{"compound": "scandium palladium boride ScPd5B", "space_group": "P4/mmm", "method": "r²SCAN", "reflectance at a wavelength of 450 nm [%]": 58, "reflectance at a wavelength of 550 nm [%]": 50, "reflectance at a wavelength of 633 nm [%]": 47, "reflectance at a wavelength of 650 nm [%]": 48}
{"compound": "Hf2TaRu5B2", "space_group": "P4/mbm", "method": "r²SCAN", "partial DOS of Hf 5d states at E_F per eV and Hf atom": 0.24, "partial DOS of Ta 5d states at E_F per eV and Ta atom": 0.18, "partial DOS of Ru 4d states at E_F per eV and Ru atom": 0.30, "partial DOS of B 2p states at E_F per eV and B atom": 0.12}
{"compound": "holmium zirconium nickel arsenide Ho5Zr3Ni16As12", "space_group": "P-62m", "method": "r²SCAN", "average net Bader charge per Ho atom [e]": 1.66, "average net Bader charge per Zr atom [e]": 1.64, "average net Bader charge per Ni atom [e]": -0.17, "average net Bader charge per As atom [e]": -0.87}
{"compound": "copper zirconium selenide Cu3ZrSe4", "space_group": "Amm2", "method": "r²SCAN", "average net Bader charge per Cu atom [e]": 0.47, "average net Bader charge per Zr atom [e]": 1.98, "average net Bader charge per Se atom [e]": -0.85}
{"compound": "Y2SbS", "space_group": "R-3m", "system": "121Sb Mössbauer spectrum", "method": "r2SCAN+rVV10", "Sb IS vs. InSb [mm/s]": 1.63, "Sb quadrupole coupling constant [mm/s]": -1.14, "zz component of the Sb electric-field-gradient tensor in its principal axis system [×10²¹ V/m²]": 2.60, "η_Q(Sb)": 0.00}
{"compound": "yttrium molybdenum oxide Y2MoO6", "space_group": "I41/acd", "method": "r²SCAN", "G [GPa]": 44.4, "elastic modulus [GPa]": 119, "Poisson's ratio ν": 0.34, "crystal density [g/cm3]": 5.30, "bulk modulus B [GPa]": 123, "A^U": 1.1}
{"compound": "La-Pd-Cu compound La2PdCu3", "space_group": "Pmm2", "method": "r²SCAN", "avg. Bader vol. (La) [Å^3]": 22.5, "avg. Bader vol. (Pd) [Å^3]": 24.0, "avg. Bader vol. (Cu) [Å^3]": 19.3}
{"compound": "Heusler ErPd2Sn", "method": "r²SCAN", "electron occupation of the 5d subshell per erbium atom": 2.1, "E_F-referenced center of mass of the occupied Er 5d partial DOS [eV]": -3.02, "electron occupation of the 4d subshell per palladium atom": 9.3, "E_F-referenced center of mass of the occupied Pd 4d partial DOS [eV]": -3.33, "electron occupation of the 5s subshell per tin atom": 1.3, "E_F-referenced center of mass of the occupied Sn 5s partial DOS [eV]": -8.00}
{"compound": "indium tin telluride InSn4Te5", "space_group": "R-3m", "method": "r2SCAN+rVV10", "lightness (L*)": 88, "a* value": 0.00, "CIE 1976 b* coordinate": 5, "CIELAB chroma C*": 5}
{"compound": "YIn(BO3)2", "space_group": "R-3", "method": "r²SCAN", "closest B–O contact distance [Å]": 1.38, "closest In–O contact distance [Å]": 2.17, "closest Y–O contact distance [Å]": 2.28}
{"compound": "Y2Ir3Ge4", "space_group": "Cmce", "system": "193Ir Mössbauer spectrum", "method": "r²SCAN", "site-averaged isomer shift δ_IS (rel. to Ir metal) [mm/s]": -0.16}
{"compound": "Hf-Cu-Zn-Al compound HfCu4ZnAl2", "space_group": "R-3m", "method": "r²SCAN", "magnitude of e²qQ/h at the Zn site [MHz]": 1.91, "highest NQR transition frequency for Zn [MHz]": 0.572, "zz component of the Al electric-field-gradient tensor in its principal axis system [×10²¹ V/m²]": 1.74, "η_Q(Al)": 0.00, "magnitude of e²qQ/h at the Al site [MHz]": 6.17, "highest NQR transition frequency for Al [MHz]": 1.85}